Computed values

Task: estimate the optB88-vdW//rev-vdW-DF2 result for *NH3 + *I → *NH2 + *HI on the mixed N/Ti-terminated TiN(100) surface (remark: not checked against measurements).
Answer: surface reaction energy ΔE, each adsorbate in its own cell 1.99 eV

Task: estimate the optB88-vdW//rev-vdW-DF2 result for the dissociation step *Mo(C6H6)(CO)3 → *Mo(C6H6)(CO)2 + *CO on the (110) facet of Mo (remark: this method puts whole depositions too far uphill).
Answer: surface reaction energy ΔE, each adsorbate in its own cell -0.26 eV

Q: What does optB88-vdW//rev-vdW-DF2 give for the reaction N2H4* + Cl* → NH2NH* + HCl* on Rh(111) precovered with 4.0 Cl per nm² (supercell area of 1.01 nm²) (remark: not checked against measurements; an adsorbed state may be short-lived)?
A: The surface reaction energy ΔE, each adsorbate in its own cell is 1.02 eV.

Task: estimate the r²SCAN+rVV10//rev-vdW-DF2 result for H2O2(a) → OOH(a) + H(a) on the Ir(111) facet (remark: not checked against measurements).
Answer: surface reaction energy ΔE, each adsorbate in its own cell -0.06 eV

Q: What does r²SCAN+rVV10 give for the reaction Si-N + H2S → Si-SH + H-N of one molecule with one Si-N bond in Si3N4 (amorphous) (3-bond average, typical sites) (remark: this method missed its lab check on reaction energies; a learned potential made the glass; many such bonds gave no path; at some sites the attacked bond doesn't fully break)?
A: The energy of reaction from the separated gas molecule and glass, negative when energetically favored is 2.98 eV.

Q: What does optB88-vdW//rev-vdW-DF2 give for the reaction AlH(N(CH3)3)* → AlH* + N(CH3)3* on Al-terminated RuAl(100) (remark: this method puts whole depositions too far uphill)?
A: The surface reaction energy ΔE, each adsorbate in its own cell is -0.36 eV.

Q: What does rev-vdW-DF2 give for the CCCCC* → CCC* + C2* step on the Si-terminated IrSi(011) surface, indexed with b < a < c (remark: not checked against measurements)?
A: The surface reaction energy ΔE, each adsorbate in its own cell is 0.43 eV.

Task: estimate the r²SCAN+rVV10//rev-vdW-DF2 result for CHNH2* → CNH2* + H* on Al/Ni-terminated NiAl(110) (remark: not checked against measurements).
Answer: surface reaction energy ΔE, each adsorbate in its own cell 0.04 eV

Q: What does r²SCAN+rVV10 give for the reaction O-Mo(NMe2)3* + H2O → O-Mo(NMe2)2(OH)* + HNMe2 (co-reactant's ligand exchange; following O-H* + Mo(NMe2)4 → O-Mo(NMe2)3* + HNMe2; the grafted Mo is bonded to one O of the surface) on hydroxylated α-cristobalite SiO2(101) with 4.9 single silanols per nm² (1.63 nm² supercell) (remark: not checked against measurements; a structure isn't fully relaxed)?
A: The reaction energy for the lowest-energy site found, between separated reactants and separated products is -0.33 eV, the reaction energy from separated reactants to adsorbed products, before desorption is -0.83 eV and the E_des of the gaseous product is 0.92 eV.

Task: estimate the r²SCAN+rVV10//rev-vdW-DF2 result for the reaction Mo((CH3)3CN)2(N(CH3)2)(NH)* → Mo((CH3)3CN)2(NH)* + N(CH3)2* on Mo/N-terminated β-Mo2N(001) (remark: this method puts whole depositions too far uphill; the program warned about an electronic state).
Answer: surface reaction energy ΔE, each adsorbate in its own cell 0.31 eV

Task: estimate the RPBE//r²SCAN+rVV10 result for the ligand transfer F* + Hhfac → hfac* + HF, which hands hfac to a top Al atom (originally bonded to 3 O and 3 F) on fluorinated α-Al2O3(0001), with 15.3 F per nm² (1.37 nm² cell) (remark: not checked against measurements; the ligand ends on another atom).
Answer: reaction energy at infinite separation of both reactants and products 2.87 eV

Task: estimate the r²SCAN+rVV10//rev-vdW-DF2 result for the reaction Ir(Cp)* → Ir(cyclo[CCHCHCHCH])* + H* on Al/Ir-terminated IrAl(110) (remark: this method puts whole depositions too far uphill).
Answer: surface reaction energy ΔE, each adsorbate in its own cell 0.12 eV